{"compound": "tetragonal FePd", "space_group": "I41/amd", "system": "+0.5% biaxial strain in the (001) plane", "method": "PBEsol+DMFT", "largest lasting moment of a d shell in the paramagnet [μB]": 2.773, "largest instantaneous moment of a d shell [μB]": 2.911}
{"compound": "Mg2BeSe3", "space_group": "Cc", "method": "hybrid DFT (HSE06)", "density [g/cm³]": 3.564, "mean distance to the nearest neighbour [Å]": 2.353, "lattice constant a [Å]": 6.929, "lattice constant b [Å]": 12.16, "lattice constant c [Å]": 6.856, "β of the conventional cell [°]": 108.2}
{"compound": "orthorhombic Zn2SnO4", "space_group": "Pbam", "method": "vdW-DF2", "formation energy [eV per atom]": -1.70}
{"compound": "tetragonal TiAuIn2", "space_group": "P4/mmm", "method": "hybrid DFT (HSE06)", "density of states within about 0.2 eV of the Fermi level [states/eV per atom]": 0.462, "mean Fermi velocity [10⁵ m/s]": 5.269, "shear modulus (Hill average) [GPa]": 43.44, "Young's modulus (Hill average) [GPa]": 115.0, "elastic constant C11 [GPa]": 155.2, "elastic constant C12 [GPa]": 85.46}
{"compound": "tetragonal InPO4", "space_group": "I41/amd", "method": "DFT (PBEsol)", "elastic Debye temperature [K]": 514.6}
{"compound": "tetragonal ZrGaSe", "space_group": "P4/nmm", "method": "DFT (r2SCAN)", "density of states within about 0.2 eV of the Fermi level [states/eV per atom]": 0.477}
{"compound": "Al7P2As3Sb2", "space_group": "R3m", "system": "+3% biaxial strain in the (10-10) plane", "method": "hybrid DFT (HSE06)", "calculated smallest direct gap [eV]": 0.863, "energy relative to the unstrained cell [meV/atom]": 19.19, "mean in-plane stress, positive in tension [GPa]": 4.142}
{"compound": "trigonal LaYCN2O2", "space_group": "P3m1", "method": "DD-r²SCANH", "calculated smallest direct gap [eV]": 5.943}
{"compound": "orthorhombic Ba2Au2Sn", "space_group": "Immm", "system": "+1.5% biaxial strain in the (100) plane", "method": "r²SCAN+SOC", "volume [Å³ per atom]": 30.8}
{"compound": "rhombohedral CdIn4Sb4S", "space_group": "R3m", "method": "PET-OMat-S (machine-learned potential)", "remark": "without LO-TO splitting", "highest zone-center phonon frequency [cm⁻¹]": 269}
{"compound": "YNi6P4", "space_group": "P-6m2", "method": "PBEsol+DMFT", "largest lasting moment of a d shell in the paramagnet [μB]": 0.055, "largest instantaneous moment of a d shell [μB]": 1.009, "mass enhancement of the quasiparticles": 1.213}
{"compound": "B3GaP4", "space_group": "P3m1", "method": "DFT-LDA", "formation energy [eV per atom]": -0.24}